{"compound": "Ga4Si2As2TeSe3", "space_group": "#156", "method": "optB88-vdW", "formation energy [eV/atom]": -0.3}
{"compound": "LaPd2PtB", "space_group": "P4mm", "method": "r2SCAN", "formation energy [eV/atom]": -0.8}